DFT results

clean Ru(0001) vs. amorphous HfO2 with 6.7 OH/nm², initial uptake of HfCl4 after the inhibitor trimethylamine (100 Pa; a layer with a one-molecule gap in each cell wherever it stays), partial pressure of the precursor: 10 Pa / transition-state theory on rev-vdW-DF2//r2SCAN+rVV10 (no better than guessing on published processes) (remark: this method missed its lab check on sticking probabilities; first steps on ideal surfaces, not a film's selectivity; one patch of a glass that a learned potential made; the limits are for a further step that takes 1 s or no time; this approach missed its lab check on selectivity; uptake on HfO2 may be too high; uptake on Ru(0001) may be too high) / lower limit of log10 of the uptake rate on Ru(0001) over that on HfO2 (350 °C) -3.2 / upper limit of log10 of the uptake rate on Ru(0001) over that on HfO2 (350 °C) 0.0